Computed values

DFT-r2SCAN run on F_i in amorphous InGaZnO4 with a low mass density of 5.53 g/cm³, q = -1, fluoride, d(F–Ga) = 2.01 Å, d(F–In) = 2.26 Å (remark: a learned potential made the glass) finished: highest harmonic wavenumber of the defect's atoms, with the host held = 357 cm-1, Bader charge of that F = -0.81 e